formula, system, method, remark, reaction energy to the adsorbed products relative to the separated reactants (annealed surface) [eV]
"hydroxylated monoclinic HfO2(-111), with 2.3 terminal OH and 2.3 bridging OH per nm²", "reaction RuCp2 → Ru(C5H5)* + C5H5* (RuCp2 = bis(cyclopentadienyl)ruthenium), 1.31 nm² cell", r2SCAN+rVV10, not checked against measurements, 0.67